DFT results

1. clean (100) surface of tungsten, one impact of a neutral 15 eV He atom, normal impact, in-plane distance from the aim point 0.42 Å for outermost-layer W and 1.76 Å for W at depth 1.5 Å, sample at 0 K, depths referenced to the topmost host atom, negative outward: r²SCAN molecular dynamics (remark: one trajectory, not a mean) gain in potential energy (at 14.7 fs) 1.20 eV, gain in potential energy (at 17.3 fs) 0.57 eV, gain in potential energy (at 19.8 fs) 0.25 eV, gain in potential energy (at 22.3 fs) 0.14 eV, gain in potential energy (at 24.8 fs) 0.13 eV, gain in potential energy (at 27.3 fs) 0.15 eV
2. clean (111) surface of platinum, one impact of a neutral 14.3 eV Xe atom, approach at 45° from perpendicular, extrapolated incoming path passing two first-layer Pt atoms at 1.59 and 1.69 Å, target temperature 0 K, depth increasing inward from the highest host atom: r²SCAN molecular dynamics (remark: one trajectory, not a mean) gain in potential energy (at 303.9 fs) 2.46 eV
3. silicon (100) (clean p(2×2) asymmetric-dimer starting surface, HBr uptake 5.1 nm⁻²), recoil ejection of Br from the surface, individual trajectory of bromine recoiling perpendicularly outward from the very top of the slab, initial kinetic energy 5.062 eV, 1 Br–Si bond to the surface, 0 K, 1.18 nm² cell: r²SCAN molecular dynamics gain in potential energy (at 16.19 fs) 0.83 eV, gain in potential energy (at 33.79 fs) 1.76 eV, gain in potential energy (at 53.59 fs) 2.63 eV, gain in potential energy (at 79.99 fs) 3.58 eV, gain in potential energy (at 112.99 fs) 4.08 eV
4. rearranged form of amorphous SiO2 with F, one impact of a neutral 35 eV Ar atom, incident along the normal, aimed at a point 0.1 Å from the middle of the widest gap between the top atoms, on a line that passes 1.84 Å from F 0.5 Å below the top and 1.56 Å from O 1.2 Å below the top, slab at 0 K, depths below the host's highest atom, negative above it: r²SCAN molecular dynamics (remark: the total energy wasn't well conserved; one trajectory, not a mean; a learned potential made the glass) gain in potential energy (at 411.3 fs) 10.20 eV, gain in potential energy (at 452.8 fs) 9.44 eV
5. fluorinated monoclinic HfO2(001), with 7.6 bridging F per nm², recoil ejection of O from the surface, kick along the outward normal to the O atom, which has 3 O-Hf bonds to the surface and lies 1.71 Å below the highest atom, 1.06 nm² cell at 0 K, one trajectory after a recoil of 12.16 eV: r²SCAN molecular dynamics gain in potential energy (at 4.51 fs) 0.90 eV, gain in potential energy (at 9.29 fs) 2.59 eV, gain in potential energy (at 13.69 fs) 4.47 eV, gain in potential energy (at 19.94 fs) 6.73 eV, gain in potential energy (at 27.4 fs) 7.99 eV, gain in potential energy (at 34.73 fs) 8.94 eV
6. initially adsorbate-free Cu(111) slab with Cl added at an areal density of 4.6 nm⁻², recoil ejection of CuCl from the surface, kick along the outward normal to the group CuCl as a whole with ligands that it shared with its neighbours, which has 9 Cu-Cu and 2 Cl-Cu bonds to the surface and whose Cu lies 1.82 Å below the highest atom, 0.66 nm² cell at 0 K, one trajectory after a recoil of 5.135 eV: r²SCAN molecular dynamics gain in potential energy (at 16.71 fs) 0.57 eV, gain in potential energy (at 34.4 fs) 1.26 eV, gain in potential energy (at 56.17 fs) 2.10 eV, gain in potential energy (at 79.01 fs) 2.92 eV, gain in potential energy (at 106.93 fs) 3.73 eV, gain in potential energy (at 142.66 fs) 4.05 eV